DFT results

crystal; system; theory; on-site magnetic moment of the solute [μB]; defect-induced magnetic moment change ΔM [μB]
hcp Co; Nb–vacancy pair, in the lowest form on its migration path; GGA-PBEsol; -0.5; -6.6